DFT results

Calculations on AuRu2O3F6 (Cm) with r2SCAN yield a b-axis electron effective mass of 0.85 mₑ, an electron effective mass m$_e$* at 17° from the (001) normal of 0.88 mₑ and an electron m* at 17° relative to the a axis of 9.5 mₑ.
Calculations on KBiVBr$_6$ (No. 163) with r2SCAN+U+rVV10 yield a m$_e$* (∥ ab) of 7.7 mₑ and an effective electron mass in the c direction of 7.0 mₑ.
With r2SCAN, we obtain for Rb$_2$NaMg$_2$H$_7$ (No. 139) a m$_e$* (∥ ab) of 0.60 mₑ and an effective electron mass in the c direction of 2.0 mₑ.
Calculations on CuTiPS$_5$ (No. 2) with r2SCAN+rVV10 yield a m$_e$* along a of 0.70 mₑ and an electron effective mass at 13° from the normal to the ac plane of 2.4 mₑ.
Calculations on C12H10BiBr3N2 (P-1) with r2SCAN+rVV10 yield an electron m* at 8° relative to the a axis of 2.7 mₑ, an electron effective mass at 19° from the normal to the ac plane of 5.1 mₑ and an electron effective mass m$_e$* at 12° from the (001) normal of 14 mₑ.
With r2SCAN, we obtain for EuMg$_2$OsH$_8$ (No. 164) a m$_e$* (∥ ab) of 0.69 mₑ and an effective electron mass in the c direction of 0.70 mₑ.
Calculations on triclinic C13H13AgN4O3S (No. 2) with r2SCAN+rVV10 yield an electron effective mass at 14° from [111] of 2.8 mₑ, an electron effective mass at 11° from [1$\bar{1}$0] of 15 mₑ and an electron effective mass at 7° from [11$\bar{1}$] of 24 mₑ.
With r2SCAN+rVV10, we obtain for Cs$_2$ReBr$_5$F (No. 107) a m$_e$* (∥ ab) of 10 mₑ.
Calculations on ordered W$_{0.5}$Mo$_{0.5}$O$_2$ (No. 65) with r2SCAN+U yield a m$_e$* along a of 0.34 mₑ, an effective electron mass in the c direction of 0.50 mₑ and a b-axis electron effective mass of 30 mₑ.
With r2SCAN+rVV10, we obtain for C$_{13}$H$_{12}$N$_2$O$_2$ (No. 2) an electron m* at 2° relative to the a axis of 6.7 mₑ and a m$_e$* at 13° from b of 42 mₑ.
With r2SCAN+U, we obtain for Na$_4$AlCr$_3$O$_8$ (No. 166) a m$_e$* (∥ ab) of 1.4 mₑ and an effective electron mass in the c direction of 3.8 mₑ.
Calculations on Sr$_3$WO$_5$Cl$_2$ (No. 63) with r2SCAN yield a m$_e$* along a of 1.4 mₑ and an effective electron mass in the c direction of 2.7 mₑ.
Calculations on K$_3$Ce$_2$ScSe$_6$ (No. 12) with r2SCAN+rVV10 yield a b-axis electron effective mass of 1.1 mₑ, an electron effective mass at 15° from [101] of 1.1 mₑ and an electron effective mass at 11° from [10$\bar{1}$] of 1.3 mₑ.
Calculations on SiTe2 (P21/c) with r2SCAN+rVV10 yield an electron effective mass at 2° from [101] of 0.74 mₑ, an electron effective mass at 3° from [10$\bar{1}$] of 1.5 mₑ and a b-axis electron effective mass of 6.1 mₑ.
With r2SCAN+rVV10, we obtain for C$_{18}$H$_{16}$ClN$_3$O$_2$ (No. 2) an effective electron mass in the c direction of 4.8 mₑ, a m$_e$* at 14° from b of 17 mₑ and an effective mass of electrons at an angle of 7° to the normal of the (100) plane of 29 mₑ.
With r2SCAN+rVV10, we obtain for CsKUS$_3$ (No. 15) a m$_e$* (2° from [001]) of 3.9 mₑ and an effective mass of electrons at an angle of 2° to the normal of the (100) plane of 49 mₑ.